At the r2SCAN on r2SCAN+rVV10 geometries level, a surface O atom (bonded to Ga, and to Si of the adsorbate; 0.4 Å above the adsorbate-free surface's top heavy atom) beside the adsorbed product of the step O-H* + SiMe3(NMe2) → O-SiMe3* + HNMe2 on amorphous InGaZnO4 surface with OH at an areal density of 6.9 nm⁻² (surface coverage 0.86 nm⁻²) (remark: one small patch, and a learned potential made the glass; the surface is metastable, as it has a lower form; the product may have lower forms) shows a ground-state Bader charge of O of -1.47 e and an O Bader charge (core-hole state, incl. hole charge) of -0.83 e. At the r2SCAN on r2SCAN+rVV10 geometries level, a surface O atom (bonded to H, and to C of the adsorbate; accepting an H bond from O, donating an H bond to O; 1.3 Å above the adsorbate-free surface's top heavy atom) beside reacted butanal (turned into C4H9O2 (with OH from the slab, on Si)) on hydroxylated α-cristobalite SiO2(101) (single silanols, 4.9 OH/nm²) (surface coverage 0.61 nm⁻²) (remark: other products may be lower) shows a ground-state Bader charge of O of -1.21 e and an O Bader charge (core-hole state, incl. hole charge) of -0.76 e. According to r2SCAN on r2SCAN+rVV10 geometries, a surface O atom (bonded to H and 3 Hf; donating an H bond to Cl; 1.1 Å below the adsorbate-free surface's top heavy atom) beside reacted Si(nPr)Cl3 (split into C3H7Cl2Si (on Hf and O) and Cl (on Hf)) on (-111)-oriented monoclinic HfO2 after surface hydroxylation (2.3 × 10¹⁴ terminal and 2.3 × 10¹⁴ bridging OH groups/cm²) (surface coverage 0.76 nm⁻²) (remark: other products may be lower) has a ground-state Bader charge of O of -1.38 e and an O Bader charge (core-hole state, incl. hole charge) of -0.93 e. According to r2SCAN on r2SCAN+rVV10 geometries, a surface O atom (bonded to 2 Zr, and to Mo of the adsorbate; 0.2 Å above the adsorbate-free surface's top heavy atom) beside the adsorbed product of the step MoO2Cl2 → MoO2Cl* + Cl* on bare monoclinic ZrO2(-111) (coverage 0.75 per nm²) (remark: the product may have lower forms) has a ground-state Bader charge of O of -1.11 e and an O Bader charge (core-hole state, incl. hole charge) of -0.73 e. According to DFT (r2SCAN), Br on O's site in bixbyite In2O3 (Ia-3) (charge +1, atom: O with 4 In at 2.07 to 2.24 Å, 4.4 Å from the defect) has a ground-state Bader charge of O of -1.27 e and a change in O Bader charge relative to the perfect crystal of 0.02 e. According to DFT (r2SCAN), O on N's site next to a vacancy of Si in Si2N2O (Cmc21) (charge -1) has a Bader charge of one O atom 2.8 Å from the defect center of -1.62 e, a Bader charge of one Si atom 2.8 Å from the defect center of 3.11 e, a Bader charge of one N atom 3.3 Å from the defect center of -1.55 e, a Bader charge of one Si atom 3.4 Å from the defect center of 3.15 e, a Bader charge of one Si atom 3.6 Å from the defect center of 3.16 e and a Bader charge of one N atom 3.9 Å from the defect center of -2.31 e. According to DFT (r2SCAN), the complex formed by a La vacancy and substitutional F on the O site in A-lanthanum(III) oxide (-2 charge state, on the oxygen site with 4 lanthanum neighbors between 2.37 and 2.45 Å) has an average partial charge from Bader analysis of 2 oxygen atoms 3.6 Å away from the defect center of -1.37 e, a Bader charge of one O atom 3.8 Å from the defect center of -1.44 e, a Bader charge of one O atom 4.1 Å from the defect center of -1.37 e, a Bader charge of one O atom 4.2 Å from the defect center of -1.42 e, a Bader charge of one La atom 4.5 Å from the defect center of 2.09 e and an average partial charge from Bader analysis of 2 lanthanum atoms 5.3 Å away from the defect center of 2.07 e. According to r2SCAN on r2SCAN+rVV10 geometries, an O atom (in CH3O3S; bonded to S, and to Si of the surface) of reacted MeSO3H (split into CH3O3S (on Si) and H (on N)) on a-Si3N4 surface at coverages of 4.3 nm⁻² for NH2 and 4.3 nm⁻² for NH (surface coverage 0.86 nm⁻²) (remark: one small patch, and a learned potential made the glass; the surface is metastable, as it has a lower form; other products may be lower) has a ground-state Bader charge of O of -1.47 e, an O Bader charge (core-hole state, incl. hole charge) of -0.86 e and a Bader electrons gained by the adsorbate upon core-hole creation (overestimates the charge transfer) of 0.14. At the DFT (r2SCAN) level, the complex formed by a H interstitial defect and substitutional Cl on the O site in α-aluminium oxide (q = 0) shows a Bader charge of one O atom 4.6 Å from the defect center of -1.67 e and a Bader charge of one O atom 5.4 Å from the defect center of -1.67 e. According to DFT (r2SCAN), the complex formed by an O vacancy and substitutional Ga on the Ge site in argutite (germanium oxide) (charge +1, atom: O with 2 Ge at 1.79 to 1.99 Å and 1 Ga at 1.88 Å, 1.9 Å from the defect) has a ground-state Bader charge of O of -1.27 e and a change in O Bader charge relative to the perfect crystal of 0.02 e. According to r2SCAN on r2SCAN+rVV10 geometries, an O atom (bonded to C, and to Si of the surface) of intact adsorbed acetone on bare NiSi(010), in the setting Pnma, whose b is the shortest axis (coverage 0.89 per nm²) (remark: the thin slab distorts; the surface is metastable, as it has a lower form) has a ground-state Bader charge of O of -1.36 e, an O Bader charge (core-hole state, incl. hole charge) of -0.83 e and a Bader electrons gained by the adsorbate upon core-hole creation (overestimates the charge transfer) of 0.44. According to DFT (r2SCAN), the complex formed by a H interstitial defect and a Hf vacancy in zircon-type hafnium orthosilicate (q = -3) has a Bader charge of one O atom 1.5 Å from the defect center of -1.49 e, a Bader charge of one O atom 2.2 Å from the defect center of -1.46 e, a Bader charge of one O atom 2.3 Å from the defect center of -1.48 e, an average partial charge from Bader analysis of 2 oxygen atoms 2.4 Å away from the defect center of -1.46 e, a Bader charge of one O atom 2.5 Å from the defect center of -1.46 e and a Bader charge of one O atom 2.8 Å from the defect center of -1.45 e. According to r2SCAN on r2SCAN+rVV10 geometries, an O atom (in a molecule with no bond to the surface; bonded to C; accepting an H bond from O) of intact adsorbed HCOOH on Si(100)-(2×1), with one OH and one H on each dimer, and every OH on the same side of the row (coverage 0.85 per nm²) (remark: at best metastable, as a reacted form is lower) has a ground-state Bader charge of O of -1.23 e. At the DFT (r2SCAN) level, the complex formed by substitutional O on the N site and substitutional C on the N site in c-boron nitride (charge 0, atom: O with 4 B at 1.59 to 1.74 Å, part of the defect) shows a ground-state Bader charge of O of -1.56 e. According to r2SCAN on r2SCAN+rVV10 geometries, a surface O atom (bonded to H and 2 Ti, and to Ti of the adsorbate; 1.2 Å below the adsorbate-free surface's top heavy atom) beside the adsorbed product of the step O-Ti(OiPr)3* + H2O → O-Ti(OH)(OiPr)2* + iPrOH (earlier: Ti(OiPr)4 binds at O-H and loses OiPr as iPrOH) on (001)-oriented anatase TiO2 after surface hydroxylation (4.7 × 10¹⁴ terminal OH groups/cm²) (surface coverage 0.78 nm⁻²) (remark: the real surface's full reconstruction is left out; the product may have lower forms) has a ground-state Bader charge of O of -1.33 e and an O Bader charge (core-hole state, incl. hole charge) of -0.87 e. At the r2SCAN on r2SCAN+rVV10 geometries level, an O atom (in C8H10O2Ru; bonded to C, and to Ti of the surface; O-C 1.19 Å, O-surface Ti 2.24 Å) of the adsorbed product of the step Ru(dmbd)(CO)3 → Ru(dmbd)(CO)2* + CO* (dmbd = 2,3-dimethylbutadiene) on bare TiN(100) (coverage 0.86 per nm²) (remark: the product may have lower forms) shows a ground-state Bader charge of O of -1.26 e, an O Bader charge (core-hole state, incl. hole charge) of -0.78 e and a Bader electrons gained by the adsorbate upon core-hole creation (overestimates the charge transfer) of 0.60. At the DFT (r2SCAN) level, the complex formed by substitutional N on the O site and substitutional Ga on the Hf site in hafnium zirconate (Pc, #7) (-2 charge state, polar o-phase, Hf and Zr ordered on alternate (001) planes, O site with O–Hf = 2.12–2.24 Å (×2) and O–Zr = 2.15–2.26 Å (×2)) shows a Bader charge of one O atom 3.5 Å from the defect center of -1.33 e, a Bader charge of one O atom 3.6 Å from the defect center of -1.35 e, a Bader charge of one Zr atom 3.8 Å from the defect center of 2.68 e and a Bader charge of one Zr atom 4.0 Å from the defect center of 2.66 e. According to DFT (r2SCAN), the complex formed by a H interstitial defect and a Sn vacancy in tetragonal rutile stannic oxide (charge -3, atom: O with 1 H at 0.99 Å and 2 Sn at 2.05 to 2.09 Å, 1.0 Å from the defect) has a ground-state Bader charge of O of -1.33 e and a change in O Bader charge relative to the perfect crystal of -0.04 e.